Simulation summary

- Y–VO pair (threefold O site) in 4-nm-thick HfO₂ on 3.5-nm-thick SiO₂: VASP (PBEsol, Makov-Payne) binding energy 0.765 eV, memory window 3.71 V, log10 of the retention time in s 7.63, log10 of the erase time in s -1.47